Simulation summary

Task: estimate the LDA result for a CuInP2S6-type monolayer of CuGaP2Se6 at the transition state of uniform reversal with its dipole opposite to the polar form's (polar state with its dipole up, applied field given as D/ε0, vertical, positive upward, ions clamped) (remark: not checked against measurements).
Answer: energy relative to its polar form at 2 V/nm 41.94 meV per 10-atom cell